crystal  symmetry  theory  calculated energy gap [eV]
BePH  C2/m  r2SCAN+rVV10  1.82